crystal; system; method; remark; smallest-magnitude principal value of the ⁶⁹Ga hyperfine tensor [MHz]; middle principal value of A(⁶⁹Ga) by magnitude [MHz]; ⁶⁹Ga A-tensor eigenvalue of largest magnitude [MHz]
wurtzite GaN; Na at the Ga position (NaGa), charge -1, spin 1/2, about Cs symmetry, nucleus: Ga with 4 N at 1.93 to 1.95 Å, 1.95 Å from the atom with the most spin; HSE06; the isotropic part lacks core polarization; -86.4; -91.9; -95.8
beta-Ga2O3; O–O defect pair (O_i–O_i), charge -1, spin 1/2, about Ci symmetry, nucleus: Ga with 5 O at 1.84 to 1.98 Å, 1.97 Å from the atom with the most spin, mean of 2 alike; HSE06; "this charge is never the stable one; the isotropic part lacks core polarization"; -32.7; -33.2; -34.9